When the band of the bend of OH bonded to Si (mixed with the rock of CH3 bonded to N; the higher in wavenumber of 2 such; one mode per cell) at the reacting site after the step O-HfCl3* + MeNH2 → O-HfCl2(NHMe)* + HCl (earlier: HfCl4 binds at O-H and loses Cl as HCl) on hydroxylated (101) face of α-cristobalite SiO2 with 4.9 OH nm⁻² present as single silanols (computational cell 1.6 nm² in area) is calculated with r²SCAN+rVV10 (remark: not checked against measurements; the product may have lower forms), the infrared intensity (per cell, field normal to the surface) is 12 km/mol.